Simulation summary

Q: What does DFT (PBEsol) give for Sr3HfTiO7 [I4mm, no. 107] (+2.25% biaxial strain parallel to (110))?
A: The volume per atom is 14 Å³ per atom.

Q: What does DFT (PBEsol) give for Y3Co2Sn3 [C2/m, no. 12] (-1.5% biaxial strain parallel to (001))?
A: The volume per atom is 21 Å³ per atom.

Task: estimate the DFT (PBEsol) result for CrAg5P [P4/mmm, no. 123] (remark: not the ground state).
Answer: calculated band gap 0.0 eV

Task: estimate the PET-OMat-S (machine-learned potential) result for Ti3Sn [Pm-3m, no. 221] (+2.4% biaxial strain parallel to (110)).
Answer: strain energy 9.854 meV per atom and mean biaxial stress (tension positive) 3.825 GPa